{"compound": "NbV2O6", "space_group": "Pmn2_1", "method": "r2SCAN", "maximum local magnetic moment [Bohr magnetons]": 1.14, "μ_0M_s [T]": 0.37, "magnitude of the spin polarisation P at the Fermi energy [%]": 100, "energy of the lowest non-ferromagnetic order relative to the ferromagnetic state [meV per magnetic atom]": 18}
{"compound": "Ti5CuAl4", "space_group": "P4/m", "method": "r2SCAN", "maximum local magnetic moment [Bohr magnetons]": 0.78, "μ_0M_s [T]": 0.00, "magnitude of the spin polarisation P at the Fermi energy [%]": 0.00, "energy of the lowest non-ferromagnetic order relative to the ferromagnetic state [meV per magnetic atom]": -11}
{"compound": "MnFeCo6", "space_group": "Amm2", "method": "r2SCAN", "maximum local magnetic moment [Bohr magnetons]": 3.37, "μ_0M_s [T]": 2.27, "magnitude of the spin polarisation P at the Fermi energy [%]": 59, "energy of the lowest non-ferromagnetic order relative to the ferromagnetic state [meV per magnetic atom]": 140}
{"compound": "Ca8VMo7O32", "space_group": "P-4", "method": "r2SCAN+U", "remark": "the magnetic order is undecided", "maximum local magnetic moment [Bohr magnetons]": 0.19, "μ_0M_s [T]": 0.02, "magnitude of the spin polarisation P at the Fermi energy [%]": 100, "energy of the lowest non-ferromagnetic order relative to the ferromagnetic state [meV per magnetic atom]": 0.0}
{"compound": "Ni(IO3)2", "space_group": "Pa-3", "method": "r2SCAN+U", "maximum local magnetic moment [Bohr magnetons]": 1.73, "μ_0M_s [T]": 0.16, "energy of the lowest non-ferromagnetic order relative to the ferromagnetic state [meV per magnetic atom]": 2}
{"compound": "Ca3IrO6", "space_group": "R-3", "method": "r2SCAN", "maximum local magnetic moment [Bohr magnetons]": 1.21, "μ_0M_s [T]": 0.00, "energy of the lowest non-ferromagnetic order relative to the ferromagnetic state [meV per magnetic atom]": -23}
{"compound": "Lu4Co6NiGa", "space_group": "R-3m", "method": "r2SCAN", "remark": "the magnetic order is undecided", "maximum local magnetic moment [Bohr magnetons]": 1.65, "μ_0M_s [T]": 0.00, "magnitude of the spin polarisation P at the Fermi energy [%]": 0.00, "energy of the lowest non-ferromagnetic order relative to the ferromagnetic state [meV per magnetic atom]": -3.2}
{"compound": "Zr2Se", "space_group": "P4/nmm", "method": "r2SCAN+rVV10", "remark": "the magnetic order is undecided", "maximum local magnetic moment [Bohr magnetons]": 0.24, "μ_0M_s [T]": 0.07, "magnitude of the spin polarisation P at the Fermi energy [%]": 38, "energy of the lowest non-ferromagnetic order relative to the ferromagnetic state [meV per magnetic atom]": 0.0}
{"compound": "Mg19TiO20", "space_group": "Cmmm", "method": "r2SCAN", "maximum local magnetic moment [Bohr magnetons]": 1.00, "μ_0M_s [T]": 0.00, "energy of the lowest non-ferromagnetic order relative to the ferromagnetic state [meV per magnetic atom]": -78}
{"compound": "BeCo2Al6O12", "space_group": "R-3m", "method": "r2SCAN+U", "maximum local magnetic moment [Bohr magnetons]": 2.48, "energy of the lowest non-ferromagnetic order relative to the ferromagnetic state [meV per magnetic atom]": -9}
{"compound": "V4Fe2Pt3", "space_group": "I4/mmm", "method": "r2SCAN", "remark": "the magnetic order is undecided", "maximum local magnetic moment [Bohr magnetons]": 2.46, "μ_0M_s [T]": 0.43, "magnitude of the spin polarisation P at the Fermi energy [%]": 11, "energy of the lowest non-ferromagnetic order relative to the ferromagnetic state [meV per magnetic atom]": 3}
{"compound": "CuTiRuO6", "space_group": "P42nm", "method": "r2SCAN", "maximum local magnetic moment [Bohr magnetons]": 1.35, "μ_0M_s [T]": 0.13, "magnitude of the spin polarisation P at the Fermi energy [%]": 100}